Computed values

Crystal	Symmetry	System	Theory	Result	experiment
CsV2O5	Pmmn	-	r²SCAN	density ρ 3.91 g/cm3; decomposition energy ΔE_d (compound minus competing phases) 23 meV atom⁻¹; E_coh 5.61 eV/atom	CsV2O5 (monoclinic, P21/c): density = 3.87 g/cm³
TiRh5As	P4/mmm	-	r²SCAN	incompressibility 228 GPa	-
triclinic Co2F12Na5	#1	gap: own, wavelength: 589, thickness: 500	r²SCAN+U with independent particles and r²SCAN+U's gap, at long wavelengths	independent-particle refractive index in the long-wavelength limit 1.59; Δn(ω→0) in the IPA 0.061	-
RbBaFe4P4	P4/mmm	double counting: fixed, kelvin: 600	PBEsol+DMFT at 600 K with a fixed double counting, paramagnetic	paramagnetic DMFT band gap 0.0 eV; m*/m_band (DMFT) 1.8; γ_DMFT per f.u. 38.1 mJ/(mol K²); maximum single-axis long-lived local moment of the paramagnetic phase from DMFT 0.7 Bohr magnetons; largest DMFT instantaneous local moment m_inst along the spin quantisation axis 1.92 Bohr magnetons	-
Tl2MnSe4	I-4	-	r²SCAN	magnetization M 0.00 μB per atom	-
tetragonal Fe7GaRh2	#123	-	r²SCAN	maximum local magnetic moment 3.15 Bohr magnetons; μ_0M_s 1.90 T; absolute value of the spin polarization at E_F 50 %; magnetic energy difference ΔE = E_other − E_FM (lowest-energy other order) 14 meV per magnetic atom	-
Ca3SbCl9	Pm-3m	-	r²SCAN+rVV10	calculated E_g^dir 2.80 eV	-
tetragonal AuHgPd	#99	-	r²SCAN	atomic volume 17.6 A^3/atom	-
monoclinic EuF3H	#11	-	r²SCAN	density ρ 5.85 g/cm3; E_coh 4.59 eV/atom	-
Cs4Au2(CN)Cl	R3m	-	r²SCAN+rVV10	density ρ 5.62 g/cm3; decomposition energy ΔE_d (compound minus competing phases) 64 meV atom⁻¹; E_coh 3.50 eV/atom	-
tetragonal FeNaS2	#122	-	GGA-PBE	density ρ 2.58 g/cm3; decomposition energy ΔE_d (compound minus competing phases) 41 meV atom⁻¹; E_coh 3.74 eV/atom	-
monoclinic AgCuMnTe2	#9	-	r²SCAN	density ρ 6.02 g/cm3; decomposition energy ΔE_d (compound minus competing phases) 67 meV atom⁻¹; E_coh 3.13 eV/atom	-
hexagonal ErPt2Sn	#194	-	r²SCAN	E_f -1.10 eV/atom	-
MoSeS	P3m1	-	r²SCAN+D4	exfoliation energy 19.7 meV/Å^2	-
trigonal Al2Pd2Si	#164	-	r²SCAN	atomic volume 15.5 A^3/atom	-
cubic CsF6Ta	#225	-	r²SCAN	density ρ 2.97 g/cm3; decomposition energy ΔE_d (compound minus competing phases) 34 meV atom⁻¹; E_coh 5.24 eV/atom	-